First-principles data

Formula & Space group & Functional & Remark & Net moment [μB per atom] \\
\hline
Bi$_4$Si$_5$O$_{14}$(AsO$_4$) & Pm & HSE & the magnetic order is undecided & 0.0 \\
W$_5$Pt$_3$ & Cmmm & r²SCAN & - & 0.0 \\